Within r2SCAN meta-GGA, CdZn$_3$O$_4$ in P2$_1$ is found to have a cell length a of 5.731 Å, a lattice constant b of 5.523 Å and a c lattice constant of 6.718 Å.
Within r2SCAN meta-GGA, HfTi$_3$C$_2$N$_2$ in P4mm is found to have a cell length a of 3.102 Å, a c lattice constant of 8.695 Å, a calculated density of 7.423 g/cm3, a ⟨d$_{NN}$⟩ of 2.117 Å and a min. internuclear distance of 2.054 Å.
LaScPd$_2$ in P4/mmm was studied in r2SCAN meta-GGA, where its cell length a equals 3.422 Å, its c lattice constant equals 7.169 Å, its calculated density equals 7.845 g/cm3, its ⟨d$_{NN}$⟩ equals 2.929 Å and its min. internuclear distance equals 2.836 Å.
Within GGA-PBEsol, the point defect In$_{\mathrm{Au}}$ in Pd$_2$Au$_2$Bi in P4/mbm (1 in 12) is found to have a cell length a of 7.308 Å, a c lattice constant of 3.445 Å, a ⟨d$_{NN}$⟩ (dopant site, 6-fold coordination) of 2.689 Å and a ΔV/V (per-atom volumes) of 0.462 %.
The point defect As$_{\mathrm{P}}$ in CaAuP in P6$_3$/mmc (1 in 8) was studied in r2SCAN meta-GGA, where its cell length a equals 4.283 Å, its c lattice constant equals 7.953 Å, its ⟨d$_{NN}$⟩ (dopant site, 3-fold coordination) equals 2.563 Å and its ΔV/V (per-atom volumes) equals 0.977 %.
Within GGA-PBEsol, Zr substituting for Nb in Nb2MoCo in Fm-3m (1 in 16) is found to have a cell length a of 6.251 Å, a ⟨d$_{NN}$⟩ (dopant site, 8-fold coordination) of 2.741 Å and a ΔV/V (per-atom volumes) of 0.576 %.
Within r2SCAN meta-GGA, the point defect Cd$_{\mathrm{Ag}}$ in Mg$_4$PdAg$_2$ in R$\bar{3}$m (1 in 8) is found to have a cell length a of 4.584 Å, a c lattice constant of 22.25 Å, a ⟨d$_{NN}$⟩ (dopant site, 11-fold coordination) of 2.940 Å and a ΔV/V (per-atom volumes) of 0.948 %.
Pd$_5$Se$_4$ in P2$_1$/c was studied in GGA-PBEsol, where its cell length a equals 6.618 Å, its lattice constant b equals 4.580 Å, its c lattice constant equals 11.07 Å, its calculated density equals 8.579 g/cm3, its ⟨d$_{NN}$⟩ equals 2.421 Å and its angle between the a and c axes of the conventional cell equals 101.9 deg.
Within HSE06 hybrid DFT, Ba$_2$VPO$_7$ in Cm is found to have a cell length a of 7.738 Å, a lattice constant b of 10.19 Å and a c lattice constant of 4.991 Å.
rutile-type IrO$_2$ was studied in r2SCAN meta-GGA, where its cell length a equals 4.506 Å and its c lattice constant equals 3.178 Å. In experiments on IrO2 (P42/mnm), a = 4.49, c = 3.14 Å (rutile).
Within r²SCAN+D3(BJ), the point defect Sn$_{\mathrm{In}}$ (site 2 of 3) in InTe in C2/m (1 in 18) is found to have a cell length a of 18.43 Å, a lattice constant b of 4.331 Å, a c lattice constant of 11.03 Å, a ⟨d$_{NN}$⟩ (dopant site, 4-fold coordination) of 2.920 Å and a ΔV/V (per-atom volumes) of -0.431 %.
Within r2SCAN meta-GGA, AgHg$_2$InS$_4$ in Cm is found to have a cell length a of 15.21 Å, a lattice constant b of 4.147 Å and a c lattice constant of 7.212 Å.
The point defect Sc$_{\mathrm{Ti}}$ (site 2 of 2) in Ti$_4$SnC$_2$P in P$\bar{6}$m2 (1 in 16) was studied in r2SCAN meta-GGA, where its cell length a equals 3.191 Å, its c lattice constant equals 12.64 Å, its ⟨d$_{NN}$⟩ (dopant site, 3-fold coordination) equals 2.247 Å and its ΔV/V (per-atom volumes) equals 1.322 %.
Within r2SCAN meta-GGA, the point defect Cu$_{\mathrm{Co}}$ in CoNb$_3$S$_6$ in P6$_3$22 (1 in 4) is found to have a cell length a of 5.774 Å, a c lattice constant of 11.80 Å, a ⟨d$_{NN}$⟩ (dopant site, 6-fold coordination) of 2.453 Å and a ΔV/V (per-atom volumes) of 1.610 %.
The point defect Ag$_{\mathrm{In}}$ (8-fold site) in La$_3$YIn$_4$ in P4/mmm (1 in 16) was studied in r2SCAN meta-GGA, where its cell length a equals 3.885 Å, its c lattice constant equals 15.73 Å, its ⟨d$_{NN}$⟩ (dopant site, 8-fold coordination) equals 3.366 Å and its ΔV/V (per-atom volumes) equals -0.490 %.
cubic Laves phase NbCr$_2$ was studied in r2SCAN meta-GGA, where its cell length a equals 6.898 Å. In experiments on it, a = 6.95 Å (MgCu2 type).
Within r2SCAN meta-GGA, Mg substituting for Ag (site 1 of 2) in Ag6InSb in P-6m2 (1 in 18) is found to have a cell length a of 6.071 Å, a c lattice constant of 4.752 Å, a ⟨d$_{NN}$⟩ (dopant site, 12-fold coordination) of 3.003 Å and a ΔV/V (per-atom volumes) of 0.544 %.
Within r2SCAN meta-GGA, the point defect Be$_{\mathrm{Al}}$ (site 4 of 6) in Al$_3$As$_2$Sb in Pm (1 in 12) is found to have a cell length a of 7.189 Å, a lattice constant b of 4.020 Å, a c lattice constant of 10.12 Å, a ⟨d$_{NN}$⟩ (dopant site, 4-fold coordination) of 2.352 Å and a ΔV/V (per-atom volumes) of -2.315 %.
Within r2SCAN meta-GGA, Ti$_5$TaSb$_2$ in P$\bar{4}$m2 is found to have a cell length a of 5.197 Å and a c lattice constant of 5.242 Å.
Within r2SCAN meta-GGA, MgPdAuZn in F$\bar{4}$3m is found to have a cell length a of 6.284 Å, a calculated density of 10.52 g/cm3, a ⟨d$_{NN}$⟩ of 2.721 Å and a min. internuclear distance of 2.721 Å.
Within GGA-PBEsol, the point defect Er$_{\mathrm{Nb}}$ (12-fold site) in Nb$_5$Te$_4$ in I4/m (20% Er) is found to have a cell length a of 10.57 Å, a c lattice constant of 3.578 Å, a ⟨d$_{NN}$⟩ (dopant site, 12-fold coordination) of 3.125 Å and a ΔV/V (per-atom volumes) of 4.340 %.
The point defect Ru$_{\mathrm{Co}}$ in BaLa$_2$Co in R3m (1 in 7) was studied in r2SCAN meta-GGA, where its cell length a equals 4.163 Å, its c lattice constant equals 30.01 Å, its ⟨d$_{NN}$⟩ (dopant site, 6-fold coordination) equals 2.828 Å and its ΔV/V (per-atom volumes) equals 0.749 %.
Within r²SCAN+D3(BJ), the point defect Sb$_{\mathrm{Se}}$ (next to 1 Hf and 2 Sn) in Hf$_2$ZrSn$_2$Se$_{10}$ in P$\bar{1}$ (1 in 20) is found to have a cell length a of 3.767 Å, a lattice constant b of 7.215 Å, a c lattice constant of 15.28 Å, a ⟨d$_{NN}$⟩ (dopant site, 3-fold coordination) of 2.875 Å and a ΔV/V (per-atom volumes) of 2.224 %.
Within r2SCAN meta-GGA, N substituting for P in Al4PAs3 in Amm2 (1 in 4) is found to have a cell length a of 3.930 Å, a lattice constant b of 7.853 Å, a c lattice constant of 11.08 Å, a ⟨d$_{NN}$⟩ (dopant site, 4-fold coordination) of 2.020 Å and a ΔV/V (per-atom volumes) of -3.935 %.
YSc$_2$Sb$_3$ in I4/mmm was studied in r2SCAN meta-GGA, where its cell length a equals 4.251 Å, its c lattice constant equals 17.95 Å, its calculated density equals 5.571 g/cm3, its ⟨d$_{NN}$⟩ equals 2.947 Å and its min. internuclear distance equals 2.923 Å.
Within r2SCAN meta-GGA, the point defect Cd$_{\mathrm{Cu}}$ in Cu$_2$InFeSe$_4$ in I$\bar{4}$2m (1 in 8) is found to have a cell length a of 5.753 Å, a c lattice constant of 11.30 Å, a ⟨d$_{NN}$⟩ (dopant site, 4-fold coordination) of 2.628 Å and a ΔV/V (per-atom volumes) of 2.240 %.
Ba$_2$Ag$_4$BiAs$_3$ in P$\bar{4}$m2 was studied in r2SCAN meta-GGA, where its cell length a equals 4.627 Å and its c lattice constant equals 11.60 Å.
The point defect Y$_{\mathrm{Zr}}$ (4-fold site) in Zr$_3$TiO$_8$ in Fmm2 (1 in 6) was studied in r2SCAN meta-GGA, where its cell length a equals 7.089 Å, its lattice constant b equals 7.336 Å, its c lattice constant equals 10.47 Å, its ⟨d$_{NN}$⟩ (dopant site, 4-fold coordination) equals 2.249 Å and its ΔV/V (per-atom volumes) equals 2.230 %.
GaSe in Cmcm was studied in rev-vdW-DF2, where its cell length a equals 3.790 Å, its lattice constant b equals 6.561 Å, its c lattice constant equals 16.09 Å, its calculated density equals 4.936 g/cm3, its ⟨d$_{NN}$⟩ equals 2.469 Å and its mean Se–neighbor distance (3 nearest neighbors) equals 2.486 Å. Experiment gives GaSe (hexagonal, P63/mmc) a density of 5.03 g/cm³.
Hf substituting for Zr (14-fold site) in Zr6TiBi2 in P-62m (8.33% Hf) was studied in r2SCAN meta-GGA, where its cell length a equals 7.825 Å, its c lattice constant equals 3.933 Å, its ⟨d$_{NN}$⟩ (dopant site, 2-fold coordination) equals 2.719 Å and its ΔV/V (per-atom volumes) equals -0.242 %.
Within r2SCAN meta-GGA, the point defect Nb$_{\mathrm{Zr}}$ (site 1 of 2) in Zr$_3$MoRu$_2$Si$_3$ in Cm (1 in 9) is found to have a cell length a of 6.923 Å, a lattice constant b of 11.79 Å, a c lattice constant of 3.520 Å, a ⟨d$_{NN}$⟩ (dopant site, 11-fold coordination) of 2.842 Å and a ΔV/V (per-atom volumes) of -0.802 %.
Within GGA-PBEsol, a (110) film of MnAu8Cu2 (about 8 Å thick (on the ordered crystal's own axes)) is found to have a cell length a of 6.362 Å, a lattice constant b of 7.385 Å, a ⟨d$_{NN}$⟩ of 2.649 Å and a separation of the outermost nuclei along the surface normal of 7.069 Å.